First-principles data

A hafnium-on-aluminum substitution in wurtzite aluminum nitride (charge -1, spin 1, about Cs symmetry, nucleus: N with 4 Al at 1.84 to 1.91 Å, 3.53 Å from the atom with the most spin) was studied in r2SCAN on HSE06 geometries (remark: the ground state is unsure; in a test radical the isotropic part was over 25% off the all-electron value), where its isotropic ¹⁴N hyperfine coupling a equals 27.9 MHz and its axial ¹⁴N hyperfine coupling b (A∥ = a + 2b) equals 1.72 MHz. Within r2SCAN on HSE06 geometries, the aluminum-fluorine pair (Al_Ga–F_i) in wurtzite gallium(III) nitride (charge 0, spin 1/2, about Cs symmetry, nucleus: N with 4 Ga at 1.93 to 1.97 Å, 2.69 Å from the atom with the most spin) (remark: this charge is never the stable one; in a test radical the isotropic part was over 25% off the all-electron value) is found to have an isotropic ¹⁴N hyperfine coupling a of 17.9 MHz and an axial ¹⁴N hyperfine coupling b (A∥ = a + 2b) of 4.66 MHz.